Benchmark for LiHSO4 (P21/c)

Density. Measurements give 2.123 g/cm³ (286 K) and 2.12 g/cm³. Calculations give 2.28 g/cm³ with r2SCAN+rVV10.

Formation energy. In the lab it is -1143 kJ/mol, or -1.692 eV/atom (formation enthalpy). Calculations give -1.667 eV/atom with r2SCAN+rVV10.